titanium molybdenum tungsten carbide Ti2MoWC2 in P3m1, m/n superlattice, m = 2, n = 2 | r²SCAN | computed band gap: 0.00 eV